Simulation summary

compound & case & theory & remark & result \\
\hline
the reaction AlH3(N(CH3)3)* → AlH2(N(CH3)3)* + H* on Al-terminated RuAl(100) precovered with 1.9 dmbd per nm² & 1.61 nm² cell, dmbd: 2,3-dimethylbutadiene & RPBE//rev-vdW-DF2 & - & activation barrier from the adsorbed reactant 1.15 eV; energy of the transition state relative to the gas-phase reactant 0.17 eV \\
the reaction Ru(C2H5)Cp(CO)2* → Ru(CH3CH)Cp(CO)2* + H* on Ru(10-15) precovered with 1.8 (Cp) per nm² & 1.69 nm² cell & r2SCAN+rVV10//rev-vdW-DF2 & the same calculation in rev-vdW-DF2 missed its lab check on clean surfaces' barriers; the barrier may be far too high, as the path may not begin at the reactant's lowest pose & activation barrier from the adsorbed reactant 0.31 eV; energy of the transition state relative to the gas-phase reactant -3.24 eV \\
the reaction H2O2* → OOH* + H* on Rh(111) precovered with 9.9 CO per nm² & 1.01 nm² cell & rev-vdW-DF2 & this method missed its lab check on clean surfaces' barriers & activation barrier from the adsorbed reactant 1.00 eV; energy of the transition state relative to the gas-phase reactant 0.31 eV \\
the reaction Al(N(CH3)2)3* → Al(N(CH3)2)2* + N(CH3)2* on Al/Ni-terminated NiAl(110) precovered with 2.4 Me-amd per nm² & 1.64 nm² cell, Me-amd: N,N'-dimethylacetamidinate & rev-vdW-DF2 & this method missed its lab check on clean surfaces' barriers; the saddle has no imaginary mode on a rigid slab & activation barrier from the adsorbed reactant 0.95 eV; energy of the transition state less that on the clean surface, both relative to the gas 1.42 eV \\
reaction Mo(C6H6)(CO)3* → Mo(cyclo[CCHCHCHCHCH])(CO)3* + H* on Mo(110) precovered with 11.4 H per nm² & lateral cell area: 1.75 nm² & optB88-vdW//rev-vdW-DF2 & the same calculation in rev-vdW-DF2 missed its lab check on clean surfaces' barriers; the barrier may be too high, as the path starts above the reactants' lowest state & activation barrier from the adsorbed reactant 2.39 eV; energy of the transition state relative to the gas-phase reactant -1.84 eV \\
reaction N2* → 2 N* on Al/Cu-terminated θ-CuAl2(101) & - & optB88-vdW//rev-vdW-DF2 & the same calculation in rev-vdW-DF2 missed its lab check & activation barrier from the adsorbed reactant 0.25 eV; energy of the transition state relative to the gas-phase reactant 0.13 eV \\
the reaction SiCl2F2* → SiCl2F* + F* on Ni/Si-terminated NiSi(010) (axes b < a < c) & - & optB88-vdW//rev-vdW-DF2 & the same calculation in rev-vdW-DF2 missed its lab check; the path may rise further; only an estimate, as no saddle converged & activation barrier from the adsorbed reactant 0.83 eV; energy of the transition state relative to the gas-phase reactant 0.42 eV \\
the reaction O2* → 2 O* on Ir(211) precovered with 1.6 (Cp) per nm² & 1.82 nm² cell & RPBE//rev-vdW-DF2 & - & activation barrier from the adsorbed reactant 0.01 eV; reverse activation barrier from the separately adsorbed products 2.51 eV \\